Calculations on Sr2HfIrO6 (Fm-3m, No. 225) with r²SCAN yield an imaginary part of the dielectric constant due to interband transitions at 3 eV of 0.70 and an imaginary part of the dielectric constant due to interband transitions at 5 eV of 2.5.
With r²SCAN, we obtain for Y6GaAl2 (Immm, No. 71) a Re(ε) at 633 nm of -2.9 and an absorptive part ε2 of the complex permittivity for 633 nm light of 17.
Calculations on LaAuGa4 (P21/m, No. 11) with r²SCAN yield a ρλ along the worst axis of 20.5 ×10⁻¹⁶ Ω m².
With r²SCAN, we obtain for Fe2Ni9Ga (P4/mmm) an average QTAIM atomic volume of Fe of 10.1 Å^3, an average QTAIM atomic volume of Ni of 11.1 Å^3 and an average QTAIM atomic volume of Ga of 11.1 Å^3.
With HSE, we obtain for Li3MnV(PO4)2F2 (P-1, No. 2) a max abs(m) in Mn atomic spheres of 4.22 μ_B and a max abs(m) in V atomic spheres of 1.55 μ_B.
With r²SCAN, we obtain for YCo2GeB (I4mm, No. 107) an imaginary part of the dielectric constant due to interband transitions at 3 eV of 12 and an imaginary part of the dielectric constant due to interband transitions at 5 eV of 7.2.
Calculations on monoclinic copper(II) fluoride with r²SCAN yield an electron effective mass m* of 5.40 m_e.
Calculations on Ba2SrUO6 (P21/c, No. 14) with r2SCAN shifted to the HSE06 gap yield a refractive index (589 nm, 48° from c) of 1.96, a nb(589 nm) of 1.96 and a principal refractive index at 589 nm (13° from a) of 1.97.